First-principles data

With hybrid DFT (HSE06), we obtain for an erbium-on-molybdenum substitution (Er_{Mo}) in 2H-MoTe2 a distance from the Er atom to its nearest neighbour, Te (charge -3) of 2.89 Å and a displacement of the Er atom from the lattice site (charge -3) of 0.00 Å.